Simulation summary

Crystal	Space group	Functional	Remark	Energy of mixing from Hg2Br3I and Hg2Cl3I in the Pmm2 structure [meV/atom]
Hg4BrCl5I2	Fmm2	r²SCAN+D3(BJ)	doubtful: the cell and its end members may not have kept one structure	4.868